First-principles data

crystal, space group, method, B0 [GPa]
potassium beryllium arsenide K4BeAs2, R-3m, r2SCAN+rVV10, 18
Al5As2PSe3, Pmm2, r²SCAN, 54
Th3Bi2N2, I4/mmm, r²SCAN, 74
Cs2GeLi2O4, P-1, r²SCAN, 40